compound  space group  system  functional  remark  highest phonon wavenumber at q = 0 (without LO–TO splitting) [cm-1]
Mg2In3GaO8  R-3m  -3.6% biaxial strain in the (11-20) plane, other dimensions held  DFT (r2SCAN)  without LO-TO splitting  694
tetragonal TiHfSi  #129  -  PET-OMat-S (machine-learned potential)  without LO-TO splitting  339